Simulation summary

According to PBEsol, Sc₃Zn₂In (space group P4/mmm, No. 123) has a DOS within ~0.4 eV of EF of 0.752 states/eV per atom.
According to PBEsol, a neutral Ag vacancy defect in Pd₂Ag₂Al (space group I4/mmm, No. 139) (25 atoms per supercell) has a DOS within ~0.4 eV of EF of 0.258 states/eV per atom.